- diamond(100)-(2×1):H, one H on each dimer atom, etch step (*C)2(*CH)CH + Cl2(g) → (*C)2CHCl + *CHCl (Cl2 breaking the C-C dimer bond), 1.01 nm² cell: ωB97M-V//r²SCAN+rVV10 (remark: not checked against measurements) reaction energy (from the separated reactants to the product) 1.80 eV, reaction energy (from the separated reactants to the product, at the best site found) 1.11 eV
- elementary step SiH2I2* → SiH2I* + I* on the Ni/Si-terminated NiSi(111) surface precovered by 1.9 Me-amd nm⁻², 1.54 nm² cell, Me-amd: N,N'-dimethylacetamidinate: harmonic transition-state theory on rev-vdW-DF2 (remark: this method missed its lab check on clean surfaces' barriers; the layer rearranges into a higher form than its reference, and a lower one may exist; the saddle has no imaginary mode on a rigid slab; the search may have missed a lower arrangement of the layer; the barrier may be too low, as DFT didn't follow the whole path; may be too fast, as any rise to the separated fragments isn't counted) log10 of the backward rate constant in s⁻¹ (300 °C, per site at unit coverages) 0.5
- Si40O70 model of amorphous SiOₓ with x = 1.75, reaction Si-O + HCl → Si-Cl + H-O of one molecule with one Si-O bond, at one 1.65 Å bond picked for a low transition state, with the attacked Si bonded to 3 O and 1 Si, and the leaving O to 2 Si at an angle of 146° to the bond: r²SCAN+rVV10 (remark: the glass is a bond-switching model) zero-point correction to the energy of the molecule beside the bond before it reacts (relative to the free gas and the empty glass) 0.05 eV, zero-point correction to the reaction energy (from the free gas and the empty glass) 0.14 eV
- amorphous In-Ga-Zn oxide (In:Ga:Zn = 3:2:1), O atom (bonded to 3 In and 1 Ga; 3.08 Å from the defect) at an O vacancy (charge 0; the missing O was bonded to 3 In and 1 Ga; nearest metals Ga at 1.6 Å, In at 2.0 Å, In at 2.6 Å, In at 2.6 Å and In at 3.6 Å): r²SCAN (remark: not checked against measurements; a learned potential made the glass; with the core hole its sign may differ) initial-state O 1s binding-energy shift (relative to its element's mean in the defect-free film) -0.12 eV, initial-state O 1s binding-energy shift (relative to the same atom without the defect) -0.01 eV
- beta-Ga2O3 in C2/m, monoclinic, phosphorus substituting for oxygen, on the O site with 3 Ga neighbours at a mean 1.91 Å, net spin 1 μB at charge 0 and 0 μB at charge -1: HISS (remark: one charge is never the lowest (negative U); the host also self-traps holes; such values missed their lab check) vertical emission energy if radiative (hole capture at charge -1) 2.29 eV, vertical photoionization energy (hole release from charge 0) 4.74 eV
- WF6(gas) + 2 NH3(gas) → W(solid) + N2(gas) + 6 HF(gas): ωB97M-V with measured sublimation enthalpies (remark: this method missed its lab check) reaction enthalpy at 298 K 2.96 eV
- cubic In2O3, iridium substituting for indium, charge +1, spin 1/2, on the In site with 6 O at a mean 2.18 Å, about Ci symmetry: PBEsol on HSE06 geometries net spin on all the In atoms 0.03 electrons, net spin on all the Ir atoms 0.62 electrons, net spin on all the O atoms 0.35 electrons
- ordered Hf0.5Zr0.5O2 in Pc, monoclinic, yttrium–fluorine defect pair (Y_Hf–F_O), polar orthorhombic phase, Hf and Zr in alternate (001) planes, charge +1, spin 1/2, on the O site with 2 Hf and 1 Zr at a mean 2.11 Å, about C1 symmetry, nucleus: O with 2 Zr at 2.09 to 2.16 Å and 1 Hf at 2.16 Å, 2.73 Å from the atom with the most spin: DD-PBE0 on HSE06 geometries (remark: a lower, rearranged state exists) isotropic ¹⁷O hyperfine coupling a -6.14 MHz, axial ¹⁷O hyperfine coupling b (A∥ = a + 2b) -6.82 MHz, quadrupole coupling eQVzz/h of ¹⁷O 0.78 MHz, net spin on the atom (in its Voronoi cell) 0.039 electrons
- monoclinic ZrO2 in P21/c, vacancy on O's site, threefold O site, neutral, averaged over directions: HSE06 (partly with r²SCAN force constants) + T-matrix and Boltzmann transport (remark: the same calculation in r2SCAN missed its lab check; the change in the bonds probably reaches beyond the atoms calculated; the host's anharmonic force constants fit less well than usual; a lower structure may have been missed; this charge state may not be the stable one) threshold defect concentration (lowering the lattice thermal conductivity at 300 K by 10%) 1e+20 cm⁻³
- acetic acid adsorbed on β-Si3N4(10-10) with 4.5 NH2 and 4.5 NH per nm², coverage 0.76 per nm², intact: r²SCAN+rVV10 net Bader charge on the adsorbate -0.12 e, vacuum level shift on adsorption 0.11 eV
- anatase cell of 16 TiO2 units with 4 of its Ti sites occupied by Sb and 1 left vacant, lowest arrangement found, stress-free, space group P1, the ideal anatase cell's axes a ≤ b: r²SCAN+rVV10 (remark: this method missed its lab check) soft-mode frequency along a 155 cm-1, soft-mode frequency along b 264 cm-1, soft-mode frequency along c 339 cm-1, soft-mode share of the ionic permittivity along a 0.15, soft-mode share of the ionic permittivity along b 0.16, soft-mode share of the ionic permittivity along c 0.29
- amorphous 4:1:1 indium-gallium-zinc oxide, 48 In atoms, defect-free, quenched sample 5: r²SCAN (remark: not checked against measurements; a learned potential made the glass) mean initial-state In 1s binding-energy shift (of the 20 bonded to 5 O, relative to the mean of all) 0.08 eV, mean initial-state In 1s binding-energy shift (of the 28 bonded to 6 O, relative to the mean of all) -0.06 eV
- BN, struck N lattice atom, hexagonal BN structure, bonded to 3 B, 192-atom cell at 0 K, at r2SCAN+rVV10's lattice, kicked along [0.16 -1 0.84 0.47], 60° from pointing at a bonded neighbour, on a line that passes 1.0 Å from the N atom 4.2 Å ahead: r²SCAN molecular dynamics (remark: not checked against measurements; from the kinematics of one head-on collision with a free atom) minimum Xe ion energy to give the threshold recoil (for any lasting damage) 68.0 eV, minimum electron energy to give the threshold recoil (for any lasting damage) 134 keV
- CH3CH2OH* → CH3CH2O* + H* on Ru(0001) precovered with 2.9 CH2CHCH2/nm², 1.02 nm² cell: rev-vdW-DF2 O-H distance in the transition state (breaking bond) 1.42 Å, magnitude of the transition state's imaginary frequency (rigid slab) 899 cm-1, net Bader charge on the adsorbate in the transition state -0.40 e, zero-point correction to the forward barrier -0.22 eV
- tetragonal intermetallic NbAl3 in I4/mmm, tetragonal, D022 structure, in shear on (010) along [100], other stresses relaxed: r²SCAN true shear stress (at 21% shear strain) 24.6 GPa, true shear stress (at 24.5% shear strain) 26.2 GPa, true shear stress (at 26.3% shear strain) 26.3 GPa, true shear stress (at 28% shear strain) 26.2 GPa, true shear stress (at 29.8% shear strain) 25.6 GPa, true shear stress (at 31.5% shear strain) 24.7 GPa
- single H₂O (molecular or dissociated into 2 OH) in a-InGaO (In:Ga = 3:1), mean over sites beside voids, Fermi level at the conduction band minimum, against water vapour: HSE (remark: a learned potential made the glass; not checked against measurements, and a related check on crystals missed; without dispersion) formation energy (charge 0, as a whole molecule) -0.22 eV
- diamond cubic Si in Fd-3m, cubic, selenium–gold defect pair (Se_Si–Au_Si), charge +2, spin 1/2, about Cs symmetry, nucleus: Si with 4 Si at 2.35 to 2.37 Å, 7.82 Å from the atom with the most spin, mean of 2 alike: r²SCAN on HSE06 geometries (remark: the isotropic part lacks core polarization) isotropic ²⁹Si hyperfine coupling a -11.8 MHz, axial ²⁹Si hyperfine coupling b (A∥ = a + 2b) -2.69 MHz
- Ni2Al3 in P-3m1, He trapped at a vacancy of Al, the lowest of the inequivalent Al sites: r²SCAN+rVV10 on rescaled r²SCAN geometries (remark: not checked against measurements; a lower form may have been missed; includes the vacancy's move to another kind of site) log10 of the vacancies per host atom needed to trap half of the He (100 °C) -3.2, log10 of the vacancies per host atom needed to trap half of the He (400 °C) -2.5, log10 of the vacancies per host atom needed to trap half of the He (800 °C) -2.2
- amorphous 3:1:2 indium-gallium-zinc oxide, Ga atom (bonded to 5 O; 2.95 Å from the defect) at interstitial H (charge +1; as a hydroxyl; nearest metals Zn at 2.5 Å, In at 2.5 Å, In at 2.8 Å, In at 2.9 Å and Ga at 2.9 Å): HSE06 on r²SCAN geometries (remark: such values missed their lab check; a learned potential made the glass) quadrupole coupling C_Q of ⁷¹Ga -8.5 MHz
- InGaZnO4 (R3m) with Ti on 4% of the Zn sites (4.9×10²⁰ cm⁻³), crystal with Ga and Zn in separate layers, periodic array of neutral dopants, at the undoped r2SCAN lattice, no spin-orbit coupling: LAK on r²SCAN geometries (remark: the same calculation in HSE06 missed its lab check) optical effective mass along c (undoped host with as many electrons in rigid bands) 0.426 m_e, optical effective mass perpendicular to c (undoped host with as many electrons in rigid bands) 0.412 m_e
- 4H-SiC in P63mc, Be on Si's site next to P on C's site, in its lowest form at each charge: HSEsol (remark: the spin is unsure; not checked against measurements) transition level above valence band (+1/0) 0.22 eV, pressure coefficient of the transition level's height above the valence band (+1/0) 8 meV/GPa, pressure coefficient of the transition level's depth below the conduction band (+1/0) -6 meV/GPa
- luzonite Ga0.75Al0.25As, rhodium substituting for aluminum, an ordered alloy: G0W0@r²SCAN + r²SCAN relaxation energies (remark: less sure for a partly filled d or f shell; a lower state may be missing; a charge may not be stable; a doubtful quasiparticle; not converged with the cell's size; not checked against measurements) transition level above valence band (+1/0) 0.73 eV
- amorphous In-Zn-O with In:Zn = 1:3, In atom (with a share of the trapped electrons; neighbours O at 2.21, 2.23, 2.27 and 2.42 Å; nearest metal Zn at 2.75 Å; 1.99 Å from the defect) at an O vacancy holding one H (charge -1; as H on metal; the missing O was bonded to 1 In and 3 Zn; nearest metals Zn at 1.3 Å, In at 2.0 Å, Zn at 2.1 Å, Zn at 2.3 Å and Zn at 3.1 Å): r²SCAN (remark: such values missed their lab check, which had only other elements; a learned potential made the glass; it may ionize in a larger cell; metals trap two of the electrons, and in HSE06 such forms are almost never as stable as charge +1) quadrupole coupling C_Q of ¹¹⁵In -239 MHz, field-gradient asymmetry η 0.87
- amorphous 2:3:1 indium-gallium-zinc oxide, defect-free, quenched sample 5: HSE06 ΔSCF on r²SCAN geometries (remark: such values missed their lab check; a learned potential made the glass) change in the mean binding-energy difference O 1s less In 3d (relative to crystalline In2O3) 0.25 eV, change in the mean binding-energy difference O 1s less Ga 2p (relative to crystalline β-Ga2O3) -0.26 eV, change in the mean binding-energy difference O 1s less Zn 2p (relative to crystalline ZnO) -0.27 eV